Relaxed structures from a DFT study of these cases:
- an O vacancy with added 2 H near the interface of amorphous Hf0.5Zr0.5O2 on amorphous SiO2
- an O vacancy near the interface of amorphous Hf0.5Zr0.5O2 on amorphous SiO2

They can include metastable forms and reference structures, such as a clean host or a free molecule. Learned potentials proposed many of the starting structures, and made any amorphous part.

A periodic cell (H2Hf20O149Si35Zr20, charge +2), relaxed in r2SCAN:
226
Lattice="11 0 0 0 11 0 0 0 24.4819" pbc="T T T"
O 7.076 3.74 0.105
Hf 8.027 7.381 0.102
Si 8.02 2.413 0.198
Zr 3.29 10.75 0.264
O 0.784 8.675 0.453
O 1.216 3.312 0.567
Hf 4.327 7.578 0.936
O 7.061 1.292 0.958
O 9.334 2.843 1.097
Zr 10.655 4.686 1.157
O 6.238 8.003 1.211
Hf 10.805 10.276 1.23
O 1.587 0.258 1.334
O 9.082 8.77 1.337
Zr 7.307 10.12 1.448
O 8.709 5.957 1.548
O 4.008 0.856 1.907
O 9.127 0.189 1.984
O 3.365 9.221 1.974
Zr 2.28 2.142 2.069
O 0.66 5.954 2.338
O 4.264 3.332 2.491
O 3.45 6.684 2.536
Hf 5.725 1.93 2.732
O 5.884 10.786 2.946
O 0.291 1.714 3.018
O 7.424 3.018 3.007
O 0.241 9.095 2.951
Hf 9.313 1.946 3.08
O 9.833 4.189 3.245
Hf 7.884 5 3.186
O 7.578 9.073 3.245
Hf 1.718 7.681 3.307
Zr 9.386 8.207 3.341
O 1.815 3.659 3.449
Zr 3.741 10.466 3.558
Zr 3.914 4.98 3.663
O 5.947 5.456 3.664
O 2.619 1.067 3.983
O 8.218 0.612 4.335
Zr 0.39 5.054 4.385
O 8.354 6.628 4.374
O 10.951 7.148 4.493
O 2.739 8.795 4.638
O 5.391 1.694 4.689
O 2.208 6.034 4.704
Zr 6.768 10.04 4.81
Hf 1.173 2.065 4.985
O 10.035 2.374 5.204
O 4.769 10.141 5.25
O 9.253 9.094 5.278
O 3.94 3.909 5.43
O 7.617 4.38 5.465
O 6.211 8.152 5.536
O 0.355 0.204 5.574
Zr 6.519 6.177 5.688
O 4.471 6.335 5.684
O 1.29 3.908 5.888
Zr 9.295 0.372 6.006
O 10.183 5.332 6.108
Hf 4.204 8.384 6.24
Zr 9.795 7.346 6.276
Hf 4.471 2.179 6.379
Zr 9.055 3.65 6.593
Hf 2.79 5.199 6.647
O 2.461 1.616 6.668
O 7.395 10.569 6.702
O 8.411 1.813 7.129
O 8.027 6.709 7.146
Zr 0.973 10.143 7.113
O 0.489 8.104 7.176
O 2.876 9.664 7.405
O 4.899 0.518 7.581
O 5.938 2.816 7.732
O 3.258 6.991 7.666
O 9.959 10.406 7.744
O 3.438 3.704 8.011
Zr 6.867 0.849 8.124
O 1.259 5.556 8.089
O 5.135 8.758 8.056
O 0.076 2.997 8.159
O 5.782 5.671 8.224
Zr 1.887 2.23 8.592
O 8.824 4.204 8.571
O 1.135 0.343 8.738
Hf 1.632 7.47 8.838
Hf 7.776 5.994 9.038
Hf 4.025 10.339 9.036
Hf 5.115 3.965 9.271
Zr 10.858 4.641 9.297
O 9.774 6.491 9.348
Hf 4.843 7.309 9.433
O 8.4 1.115 9.653
O 3.479 1.395 9.662
O 0.398 8.936 9.727
O 6.059 10.566 9.735
Zr 10.203 10.756 9.742
O 3.151 8.482 9.766
O 6.887 7.553 9.89
O 6.874 4.497 10.248
O 3.891 5.596 10.153
H 6.024 1.133 10.284
O 5.947 2.129 10.379
O 1.459 3.589 10.44
Hf 8.091 2.886 10.622
O 1.114 6.316 10.583
O 9.046 9.3 10.725
O 10.881 1.044 11.034
O 9.862 3.776 11.007
Zr 10.369 7.665 11.028
Zr 7.049 9.332 11.117
H 3.983 3.576 11.188
O 5.069 8.325 11.361
O 3.823 10.585 11.392
Hf 4.059 1.609 11.641
Hf 2.485 5.139 11.581
Hf 0.243 2.67 12.028
O 8.89 6.654 12.008
O 7.274 10.903 12.243
Si 4.135 9.273 12.31
O 2.308 1.969 12.51
O 7.91 2.401 12.493
O 0.336 7.831 12.706
O 5.422 1.607 13.026
Si 7.001 1.217 13.147
O 0.987 4.39 13.104
O 3.45 5.894 13.115
O 7.217 8.22 13.109
O 2.884 8.664 13.123
Si 8.342 7.055 13.456
O 5.172 9.74 13.494
O 0.229 1.864 13.861
Si 1.761 1.428 14.007
O 1.982 10.861 14.036
O 7.663 5.864 14.297
Si 0.02 7.625 14.273
Si 6.113 8.683 14.277
O 9.619 4.189 14.355
O 9.414 7.809 14.417
Si 4.285 6.038 14.496
O 5.309 7.317 14.518
Si 2.281 9.356 14.483
Si 0.203 4.609 14.573
O 7.422 0.923 14.67
O 5.031 4.607 14.701
O 0.408 6.179 14.834
O 2.715 2.169 15.041
O 0.92 8.709 15.045
Si 8.366 4.749 15.258
O 6.994 9.408 15.417
O 3.373 9.326 15.664
O 7.185 3.782 15.833
O 0.677 3.877 15.92
O 3.428 6.285 15.861
Si 7.634 10.872 15.865
Si 5.569 3.901 16.071
O 9.185 10.923 16.346
O 4.9 2.449 16.369
Si 3.352 2.006 16.526
O 9.111 5.409 16.524
O 3.042 0.516 17.029
O 0.279 1.452 16.96
O 6.813 0.312 17.174
Si 0.863 2.965 17.242
Si 3.339 9.947 17.162
O 5.051 4.826 17.314
Si 4.168 6.201 17.317
O 2.466 2.945 17.503
Si 9.978 0.669 17.562
O 5.262 7.372 17.553
O 4.754 9.866 17.848
Si 8.889 5.714 18.091
O 2.35 9.065 18.077
O 7.562 6.548 18.267
Si 6.161 10.396 18.317
O 9.123 1.819 18.354
O 3.064 6.463 18.469
O 0.122 3.502 18.579
O 10.144 6.568 18.615
O 7.009 9.051 18.64
Si 6.413 7.542 18.683
O 10.338 10.572 18.699
O 8.671 4.348 18.915
Si 9.659 3.113 19.185
Si 2.571 7.867 19.157
O 5.974 0.274 19.637
O 1.177 7.6 19.854
Si 10.635 7.234 19.99
O 5.893 7.143 20.17
Si 9.879 10.208 20.214
O 3.611 8.364 20.314
O 9.843 8.602 20.359
O 8.417 10.784 20.585
Si 7.01 0.53 20.826
O 9.679 2.862 20.8
O 7.199 2.117 20.944
O 10.44 6.163 21.202
Si 4.713 7.563 21.195
O 10.942 10.903 21.234
Si 8.369 2.865 21.758
O 3.958 6.284 21.84
O 7.836 4.34 22.134
O 6.312 0.006 22.18
O 5.385 8.52 22.347
Si 0.46 0.334 22.688
O 1.03 1.87 22.704
Si 10.674 6.602 22.742
O 1.071 7.491 22.657
O 5.219 4.215 22.807
O 2.614 4.116 22.897
Si 3.898 5.142 22.999
O 1.757 10.277 23.033
Si 6.104 9.742 23.125
O 8.559 2.069 23.181
Si 6.706 4.64 23.262
O 9.449 7.482 23.26
Si 1.978 2.819 23.631
O 6.78 6.182 23.648
Si 1.627 8.66 23.584
O 10.793 5.378 23.816
O 10.454 0.029 23.889
O 7.493 9.349 23.883
O 3.202 8.604 23.992
O 3.081 1.816 24.296
O 3.941 5.907 24.424
O 5.261 10.259 24.44

A periodic cell (H2Hf20O149Si35Zr20, charge +2), relaxed in r2SCAN:
226
Lattice="11 0 0 0 11 0 0 0 24.4819" pbc="T T T"
O 7.028 3.71 0.097
Hf 7.986 7.369 0.094
Si 7.965 2.383 0.183
Zr 3.233 10.767 0.265
O 0.676 8.67 0.439
O 1.135 3.296 0.567
Hf 4.276 7.594 0.91
O 7.012 1.282 0.985
O 9.286 2.808 1.072
Zr 10.589 4.705 1.154
O 6.193 8.016 1.201
Hf 10.742 10.277 1.232
O 1.525 0.26 1.331
O 9.021 8.739 1.377
O 8.647 5.904 1.504
Zr 7.258 10.104 1.474
O 3.949 0.87 1.913
O 9.069 0.172 2.013
O 3.313 9.229 1.988
Zr 2.213 2.146 2.07
O 0.601 5.979 2.337
O 4.238 3.349 2.494
O 3.424 6.697 2.517
Hf 5.685 1.938 2.728
O 0.235 1.695 3.032
O 7.375 3.04 3.022
O 0.218 9.123 2.958
O 5.823 10.792 2.963
Hf 9.26 1.958 3.08
O 9.792 4.194 3.23
Hf 7.845 5.029 3.192
Hf 1.705 7.713 3.311
O 7.532 9.101 3.292
O 1.738 3.653 3.422
Zr 9.364 8.269 3.421
Zr 3.939 5.011 3.647
Zr 3.697 10.473 3.576
O 5.926 5.504 3.68
O 2.584 1.083 4.01
O 8.183 0.639 4.365
Zr 0.365 5.081 4.362
O 8.331 6.654 4.368
O 10.965 7.195 4.53
O 2.738 8.798 4.649
O 5.379 1.691 4.706
O 2.214 6.043 4.678
Zr 6.717 10.092 4.837
Hf 1.115 2.091 4.976
O 9.981 2.414 5.211
O 4.713 10.179 5.296
O 3.915 3.904 5.407
O 9.222 9.116 5.35
O 7.553 4.422 5.513
O 0.284 0.253 5.604
O 6.196 8.21 5.588
O 4.481 6.368 5.731
Zr 6.561 6.245 5.78
O 1.283 3.915 5.862
O 10.139 5.352 6.034
Zr 9.236 0.427 6.056
Hf 4.204 8.421 6.3
Hf 4.427 2.173 6.367
Zr 9.853 7.388 6.353
Zr 9.032 3.711 6.597
Hf 2.791 5.252 6.594
O 2.386 1.545 6.721
O 7.355 10.623 6.731
O 8.383 1.879 7.183
O 8.088 6.77 7.209
O 0.438 8.379 7.207
Zr 0.988 10.409 7.232
O 4.797 0.549 7.626
O 2.771 9.588 7.552
O 5.888 2.802 7.756
O 1.164 5.793 7.79
O 3.347 6.947 7.785
O 9.952 10.561 7.872
O 3.439 3.778 7.996
O 5.096 8.813 8.088
Zr 6.797 0.88 8.163
O 0.182 3.068 8.175
O 5.9 5.796 8.245
O 9.023 4.363 8.547
Zr 1.971 2.313 8.642
Hf 1.664 7.66 8.717
O 1.08 0.469 8.98
Hf 5.182 4.152 9.176
Zr 0.018 4.803 9.175
Hf 7.91 6.113 9.212
O 9.923 6.721 9.228
Hf 4.054 10.389 9.159
Hf 4.819 7.353 9.494
O 8.271 1.123 9.655
O 6.06 10.585 9.694
O 3.461 1.44 9.777
O 6.84 7.675 9.847
O 3.158 8.532 9.849
O 0.441 9.024 9.937
Zr 10.163 10.832 9.851
O 7.108 4.404 10.11
O 4.031 5.56 10.326
O 1.196 6.343 10.278
O 1.575 3.647 10.4
Hf 8.464 2.899 10.6
O 5.375 2.833 10.78
O 9.085 9.305 10.782
O 10.057 4.051 11.027
Zr 10.5 7.617 11.03
Zr 7.056 9.416 11.046
O 10.311 1.402 11.13
O 8.65 6.506 11.43
O 5.067 8.383 11.419
O 3.991 10.681 11.434
H 5.959 3.206 11.463
Hf 3.939 1.719 11.777
Hf 2.45 5.456 11.832
Hf 0.443 2.826 11.915
H 3.388 3.709 12.179
O 7.699 2.495 12.344
O 7.254 10.91 12.285
Si 4.174 9.369 12.373
O 2.042 1.526 12.535
O 0.922 6.958 12.521
O 7.261 8.142 12.948
Si 8.332 6.894 12.965
O 2.738 9.049 13.035
Si 6.96 1.254 13.129
O 5.363 1.573 13.111
O 1.07 4.377 13.141
O 3.529 6.264 13.262
O 9.747 7.63 13.381
O 5.2 9.65 13.618
O 0.248 2.327 14.034
O 7.838 5.785 13.991
Si 0.221 7.121 13.984
Si 1.534 1.337 14.115
Si 6.308 8.652 14.237
O 1.159 10.794 14.283
Si 1.989 9.413 14.437
O 7.536 1.021 14.624
O 9.508 3.939 14.578
Si 0.145 4.16 14.635
Si 4.385 6.187 14.627
O 4.956 4.67 14.728
O 5.586 7.301 14.706
O 0.885 8.315 14.803
O 0.131 5.826 14.864
O 2.732 1.806 15.057
Si 8.326 4.82 15.233
O 7.327 9.422 15.218
O 3.089 9.519 15.581
Si 7.838 10.903 15.745
O 7.129 3.893 15.809
Si 5.527 3.9 16.049
O 3.562 6.455 16.007
O 0.669 3.796 16.126
O 4.956 2.394 16.223
O 9.395 10.953 16.208
O 8.81 5.778 16.444
Si 3.454 1.892 16.526
O 0.485 1.311 17.04
O 7.044 0.206 17.111
Si 3.466 9.907 17.097
O 3.317 0.491 17.282
O 5.021 9.638 17.31
Si 1.002 2.841 17.377
O 4.967 4.692 17.356
Si 10.114 0.572 17.534
O 2.615 2.897 17.472
Si 4.247 6.147 17.461
O 5.468 7.143 17.776
Si 8.971 5.734 18.055
O 2.59 9.035 18.115
Si 6.266 10.233 18.122
O 9.25 1.707 18.318
O 10.303 6.512 18.53
O 8.903 4.22 18.572
O 3.144 6.435 18.607
O 7.112 8.942 18.618
O 10.356 10.427 18.653
O 0.318 3.263 18.782
O 7.76 6.431 18.807
Si 6.561 7.447 18.913
Si 9.752 3.005 19.158
Si 2.651 7.865 19.235
O 5.909 0.096 19.436
O 1.203 7.678 19.843
Si 10.682 7.203 19.942
Si 9.834 10.131 20.167
O 9.816 8.526 20.323
O 5.966 7.229 20.4
O 3.644 8.378 20.423
O 8.354 10.704 20.465
Si 6.905 0.381 20.676
O 9.526 2.832 20.76
O 7.069 1.968 20.868
O 10.473 6.134 21.158
O 10.835 10.876 21.222
Si 4.694 7.541 21.333
Si 8.202 2.767 21.697
O 3.897 6.229 21.841
O 6.195 10.802 22.005
O 7.655 4.24 22.059
O 1.015 7.501 22.648
O 5.286 8.4 22.594
Si 0.363 0.324 22.675
O 0.935 1.862 22.689
Si 10.63 6.59 22.709
O 2.513 4.109 22.902
O 5.116 4.175 22.875
Si 3.805 5.115 23.024
O 1.667 10.283 23.021
O 8.422 2.007 23.142
O 9.377 7.45 23.211
Si 6.052 9.714 23.154
Si 6.624 4.598 23.262
Si 1.881 2.805 23.626
O 6.755 6.137 23.648
Si 1.539 8.677 23.586
O 10.747 5.38 23.802
O 10.37 0.032 23.891
O 7.46 9.373 23.899
O 3.106 8.64 24.021
O 3.002 1.814 24.28
O 3.849 5.918 24.427
O 5.218 10.323 24.43

A periodic cell (H2Hf20O149Si35Zr20, charge +2), relaxed in r2SCAN:
226
Lattice="11 0 0 0 11 0 0 0 24.4819" pbc="T T T"
Si 7.953 2.349 0.189
O 7.039 3.731 0.158
Zr 3.251 10.713 0.276
O 0.701 8.624 0.432
O 1.17 3.264 0.519
Hf 4.305 7.56 0.909
O 6.998 1.239 0.955
O 9.273 2.78 1.064
Zr 10.638 4.668 1.064
O 8.747 5.791 1.147
O 6.227 8.007 1.21
Hf 10.743 10.223 1.245
O 1.519 0.21 1.344
O 8.998 8.677 1.395
Zr 7.244 10.06 1.51
O 3.954 0.812 1.911
O 9.071 0.134 2.028
Zr 2.224 2.11 2.045
O 3.381 9.216 1.951
O 0.52 5.987 2.316
O 4.172 3.258 2.433
O 3.36 6.663 2.462
Hf 7.777 4.918 2.678
Hf 5.644 1.886 2.755
O 0.213 1.73 3.015
O 7.362 2.944 2.995
O 0.181 9.057 2.971
O 5.835 10.774 3.006
Hf 9.236 1.907 3.102
O 9.7 4.184 3.129
O 1.741 3.682 3.341
Hf 1.657 7.635 3.284
O 5.87 5.344 3.381
O 7.559 9.144 3.352
Zr 9.333 8.226 3.484
Zr 3.796 4.929 3.566
Zr 3.707 10.439 3.577
O 8.194 6.468 3.927
O 2.552 1.046 3.982
Zr 0.23 5.049 4.32
O 8.213 0.595 4.446
O 2.111 6.008 4.609
O 10.885 7.139 4.597
O 2.758 8.738 4.568
O 5.326 1.678 4.723
Hf 1.074 2.075 4.934
Zr 6.726 10.084 4.951
O 9.883 2.419 5.232
O 3.773 3.834 5.316
Zr 6.542 6.151 5.302
O 4.7 10.135 5.317
O 0.223 0.23 5.475
O 4.462 6.252 5.491
O 6.183 8.152 5.492
O 9.129 8.928 5.457
O 7.237 4.272 5.602
O 1.154 3.91 5.791
O 9.955 5.266 5.957
Zr 9.217 0.461 6.176
Hf 4.219 8.261 6.157
Hf 4.378 2.217 6.392
Zr 8.811 3.697 6.534
Hf 2.692 5.169 6.539
Zr 9.899 7.3 6.484
O 2.295 1.528 6.666
O 7.39 10.655 6.844
O 7.946 6.623 6.946
Zr 1.237 10.545 7.047
O 0.363 8.574 7.163
O 2.798 9.343 7.323
O 8.369 1.882 7.364
O 0.952 5.927 7.615
O 3.302 6.845 7.647
O 4.775 0.572 7.678
O 5.801 2.852 7.721
O 3.282 3.764 7.91
O 10.404 10.998 7.935
O 5.072 8.703 8.007
O 0.29 3.148 8.213
O 5.68 5.678 8.316
Zr 6.716 1.018 8.368
Hf 1.637 7.72 8.514
O 8.869 4.294 8.565
O 2.092 0.213 8.848
Zr 1.973 2.263 8.83
Hf 7.664 6.01 8.864
O 9.714 6.767 9.019
Hf 3.988 10.211 8.963
Zr 10.915 4.816 9.133
Hf 5.024 3.916 9.448
Hf 4.762 7.21 9.393
O 6.891 7.61 9.749
O 6.143 10.444 9.658
O 3.719 2.24 9.825
O 3.109 8.44 9.751
O 0.448 9.096 9.812
O 8.588 1.104 9.922
Zr 10.342 10.882 9.88
O 1.034 6.466 10.133
O 6.199 2.179 10.203
O 6.888 4.629 10.245
O 3.8 5.623 10.334
O 0.467 1.381 10.546
O 1.543 3.964 10.538
Hf 8.125 3.075 10.563
O 9.099 9.351 10.73
Zr 10.382 7.66 10.792
O 9.967 3.916 10.914
Zr 7.058 9.225 10.919
O 5.094 8.348 11.247
O 3.982 10.738 11.208
H 7.979 0.515 11.256
H 4.694 3.701 11.456
O 8.829 6.6 11.644
Hf 4.405 1.791 11.659
Hf 2.22 5.637 11.694
Hf 0.396 2.877 11.893
O 7.544 0.091 12.072
Si 4.236 9.408 12.128
O 2.572 2.111 12.451
O 8.135 2.549 12.466
O 0.681 7.084 12.454
O 7.279 8.203 12.929
O 2.958 8.802 12.881
Si 7.266 1.362 13.142
O 5.7 1.699 13.13
Si 8.383 6.984 13.129
O 1.012 4.42 13.213
O 3.376 6.081 13.237
O 5.335 9.802 13.305
O 0.341 1.847 13.613
Si 1.898 1.518 13.844
O 9.618 7.741 13.862
O 2.127 10.95 13.91
O 7.74 5.844 14.05
Si 0.197 7.406 13.995
Si 6.23 8.709 14.126
Si 2.326 9.416 14.255
O 9.669 4.212 14.51
Si 4.326 6.144 14.53
O 5.39 7.399 14.471
O 0.918 8.72 14.548
O 7.779 0.899 14.582
Si 0.252 4.587 14.7
O 5.051 4.696 14.68
O 2.695 2.224 15.028
O 0.443 6.173 14.981
Si 8.346 4.861 15.209
O 7.178 9.408 15.227
O 3.308 9.253 15.508
O 7.208 3.831 15.739
Si 7.849 10.82 15.77
O 0.704 3.838 16.043
Si 5.595 3.907 16
O 3.577 6.389 15.956
O 4.972 2.424 16.223
O 9.374 10.791 16.318
Si 3.435 1.974 16.447
O 8.829 5.767 16.453
O 3.216 0.456 16.902
O 0.414 1.35 16.969
Si 3.463 9.879 16.997
O 6.985 0.251 17.054
Si 0.979 2.857 17.31
O 5.072 4.722 17.314
Si 4.331 6.173 17.384
O 2.587 2.852 17.514
O 4.965 9.71 17.469
Si 10.113 0.559 17.555
O 5.565 7.189 17.608
O 2.539 9.068 18.031
Si 8.966 5.73 18.064
Si 6.271 10.309 18.145
O 9.224 1.694 18.324
O 3.258 6.503 18.548
O 10.329 6.469 18.498
O 8.83 4.223 18.598
O 7.137 9.011 18.585
O 0.265 3.313 18.69
O 10.441 10.473 18.705
O 7.797 6.506 18.795
Si 6.578 7.506 18.826
Si 9.726 3.013 19.139
Si 2.673 7.905 19.162
O 5.972 0.183 19.456
O 1.232 7.654 19.759
Si 10.716 7.189 19.893
Si 9.875 10.121 20.188
O 5.913 7.253 20.274
O 9.845 8.509 20.28
O 3.619 8.419 20.387
O 8.397 10.711 20.489
Si 6.967 0.433 20.699
O 9.574 2.858 20.756
O 7.131 2.024 20.863
O 10.538 6.11 21.101
Si 4.688 7.57 21.269
O 10.874 10.822 21.262
Si 8.259 2.803 21.711
O 3.937 6.242 21.815
O 6.237 10.877 22.024
O 7.738 4.275 22.121
O 5.329 8.445 22.494
Si 10.709 6.56 22.649
O 1.066 7.507 22.592
Si 0.4 0.296 22.702
O 0.976 1.829 22.672
O 5.176 4.173 22.843
O 2.584 4.066 22.863
Si 3.853 5.106 22.986
O 1.704 10.258 23.049
O 8.425 2.015 23.145
O 9.445 7.419 23.132
Si 6.074 9.739 23.124
Si 6.659 4.619 23.287
Si 1.938 2.771 23.596
Si 1.575 8.644 23.582
O 10.88 5.35 23.72
O 6.734 6.165 23.651
O 10.396 0.011 23.91
O 7.482 9.386 23.865
O 3.143 8.585 24.006
O 3.029 1.767 24.278
O 3.886 5.888 24.4
O 5.229 10.292 24.411
Hf 8.041 7.417 24.465

A periodic cell (H2Hf20O149Si35Zr20, charge +2), relaxed in r2SCAN:
226
Lattice="11 0 0 0 11 0 0 0 24.4819" pbc="T T T"
Si 7.954 2.355 0.191
O 7.049 3.743 0.172
Zr 3.257 10.724 0.261
O 0.676 8.643 0.391
O 1.185 3.264 0.509
Hf 4.315 7.575 0.897
O 7 1.248 0.963
O 9.287 2.783 1.047
Zr 10.662 4.681 1.049
O 8.768 5.804 1.14
O 6.24 8.007 1.206
Hf 10.76 10.248 1.227
O 1.545 0.217 1.322
O 9.009 8.689 1.376
Zr 7.25 10.065 1.498
O 3.975 0.818 1.895
O 9.082 0.139 2.009
Zr 2.249 2.117 2.031
O 3.357 9.206 1.963
O 0.569 5.993 2.288
O 4.201 3.269 2.441
O 3.401 6.67 2.464
Hf 7.807 4.933 2.678
Hf 5.667 1.896 2.759
O 0.214 9.078 2.939
O 0.247 1.728 2.976
O 7.386 2.959 2.989
O 5.839 10.777 3.003
Hf 9.27 1.921 3.072
O 9.732 4.2 3.106
O 1.764 3.679 3.344
Hf 1.704 7.667 3.272
O 7.569 9.149 3.338
O 5.903 5.363 3.385
Zr 9.36 8.251 3.443
Zr 3.839 4.947 3.576
Zr 3.723 10.445 3.573
O 8.227 6.498 3.916
O 2.586 1.058 3.966
Zr 0.282 5.068 4.287
O 8.229 0.606 4.404
O 10.921 7.17 4.549
O 2.149 6.024 4.608
O 2.779 8.75 4.586
O 5.357 1.685 4.733
Hf 1.108 2.096 4.915
Zr 6.737 10.099 4.931
O 9.95 2.418 5.175
O 3.801 3.847 5.326
Zr 6.58 6.178 5.297
O 4.714 10.149 5.322
O 0.282 0.222 5.433
O 9.177 8.981 5.416
O 4.502 6.27 5.501
O 6.213 8.178 5.507
O 7.293 4.312 5.588
O 1.18 3.927 5.79
O 10.004 5.308 5.897
Zr 9.272 0.436 6.099
Hf 4.253 8.277 6.184
Hf 4.395 2.223 6.399
Zr 9.934 7.332 6.421
Zr 8.886 3.723 6.488
Hf 2.712 5.179 6.551
O 2.317 1.537 6.659
O 7.425 10.645 6.82
O 7.997 6.658 6.943
Zr 1.264 10.558 7.036
O 0.4 8.561 7.134
O 8.379 1.893 7.2
O 2.822 9.357 7.35
O 4.811 0.582 7.707
O 5.84 2.865 7.708
O 0.968 5.931 7.651
O 3.33 6.86 7.651
O 10.435 0.006 7.878
O 3.31 3.764 7.913
O 5.098 8.738 8.04
O 0.316 3.167 8.231
Zr 6.808 1.054 8.266
O 5.68 5.676 8.347
O 8.925 4.319 8.479
Hf 1.669 7.734 8.52
Zr 1.991 2.285 8.837
Hf 7.673 5.985 8.844
O 2.115 0.237 8.854
Hf 3.986 10.229 8.982
O 9.707 6.732 9.147
Zr 10.919 4.831 9.171
Hf 4.804 7.236 9.44
Hf 5.061 3.905 9.465
O 8.611 1.161 9.669
O 6.889 7.591 9.727
O 6.263 10.425 9.706
O 3.149 8.458 9.777
O 0.466 9.111 9.753
Zr 10.308 10.95 9.84
O 3.709 2.288 9.875
O 6.192 2.095 10.189
O 6.951 4.552 10.212
O 1.084 6.507 10.162
H 6.29 0.079 10.434
O 3.825 5.63 10.378
O 0.445 1.406 10.559
Hf 8.127 2.932 10.588
O 1.511 3.985 10.585
Zr 10.439 7.721 10.799
O 9.218 9.446 10.783
O 9.914 3.927 10.938
Zr 7.274 9.001 11.164
O 4.07 10.756 11.24
O 5.161 8.373 11.329
H 4.781 3.709 11.48
Hf 4.376 1.826 11.723
Hf 2.224 5.638 11.71
O 8.668 6.988 11.694
Hf 0.345 2.882 11.934
O 7.236 10.774 12.124
Si 4.263 9.417 12.188
O 8.226 2.225 12.404
O 2.537 2.115 12.481
O 0.571 7.04 12.497
O 2.895 8.819 12.814
Si 7.239 1.1 13.065
O 5.73 1.684 13.112
O 1.004 4.402 13.246
O 7.185 8.203 13.171
O 3.338 6.081 13.293
Si 8.327 7.022 13.268
O 5.152 9.754 13.539
O 0.314 1.83 13.64
Si 1.871 1.51 13.874
O 2.127 10.947 13.941
O 7.729 5.737 14.001
Si 0.154 7.376 14.057
O 9.564 7.676 14.061
Si 2.298 9.396 14.227
Si 6.094 8.698 14.331
O 9.672 4.167 14.522
O 0.875 8.721 14.519
O 7.749 0.762 14.554
Si 4.258 6.088 14.608
O 5.339 7.325 14.636
Si 0.252 4.564 14.734
O 4.992 4.639 14.724
O 2.674 2.23 15.047
O 0.46 6.145 15.028
Si 8.329 4.793 15.205
O 7.077 9.364 15.419
O 3.239 9.175 15.506
O 7.182 3.784 15.752
Si 7.812 10.793 15.822
Si 5.571 3.863 16.038
O 3.481 6.285 16.026
O 0.691 3.819 16.081
O 4.942 2.383 16.275
O 9.348 10.769 16.345
O 8.807 5.726 16.432
Si 3.399 1.937 16.467
O 3.13 0.41 16.871
O 0.386 1.336 16.992
Si 3.43 9.841 16.973
O 6.993 0.303 17.113
Si 0.96 2.834 17.343
O 5.085 4.704 17.354
Si 4.268 6.116 17.443
O 4.954 9.76 17.396
Si 10.082 0.55 17.573
O 2.567 2.81 17.551
O 5.438 7.211 17.66
Si 8.924 5.724 18.046
O 2.563 9.011 18.038
Si 6.234 10.329 18.145
O 9.201 1.694 18.338
O 10.268 6.493 18.491
O 8.813 4.228 18.614
O 3.197 6.424 18.618
O 7.079 9.014 18.58
O 0.246 3.304 18.718
O 7.717 6.492 18.719
O 10.408 10.464 18.723
Si 6.52 7.512 18.821
Si 9.703 3.011 19.151
Si 2.649 7.864 19.184
O 5.91 0.167 19.477
O 1.186 7.679 19.751
Si 10.675 7.198 19.887
Si 9.832 10.119 20.2
O 5.921 7.259 20.299
O 9.797 8.506 20.298
O 3.599 8.39 20.404
O 8.352 10.707 20.494
Si 6.921 0.43 20.706
O 9.546 2.849 20.766
O 7.094 2.021 20.865
O 10.525 6.109 21.09
Si 4.685 7.561 21.282
O 10.836 10.826 21.265
Si 8.227 2.796 21.712
O 3.945 6.227 21.82
O 6.198 10.881 22.04
O 7.719 4.272 22.123
O 5.315 8.437 22.514
O 0.984 1.84 22.648
Si 10.717 6.563 22.634
O 1.074 7.509 22.572
Si 0.397 0.31 22.686
O 2.582 4.073 22.856
O 5.171 4.165 22.874
Si 3.852 5.105 22.997
O 1.702 10.27 23.021
O 8.396 2.007 23.144
O 9.453 7.418 23.124
Si 6.07 9.732 23.132
Si 6.655 4.621 23.3
Si 1.944 2.773 23.581
Si 1.571 8.657 23.557
O 10.896 5.352 23.702
O 6.733 6.17 23.653
O 10.402 0.051 23.906
O 7.489 9.387 23.851
O 3.133 8.602 24.004
O 3.042 1.77 24.253
O 3.879 5.899 24.404
O 5.242 10.268 24.44
Hf 8.051 7.42 24.455
